Q: What does r²SCAN+rVV10 give for Sr2CuCrO3S [P4/nmm]?
A: The calculated E_g is 1.25 eV.

Task: estimate the HSE12 result for the rhombohedral Al5PAsSb3 (11-20) surface [R3m, No. 160] (d_slab = 4.2 Å).
Answer: calculated E_g 2.58 eV

Task: estimate the DFT-HSE06 result for the monoclinic Ti3Ni2Si4 (0 0 1) surface [C2/m, No. 12] (d_slab = 13.6 Å).
Answer: calculated E_g 0.00 eV

Q: What does DFT-r2SCAN give for the monoclinic LiSeAsS (0 1 0) surface [Cm, No. 8] (d_slab = 10.6 Å)?
A: The calculated E_g is 1.32 eV.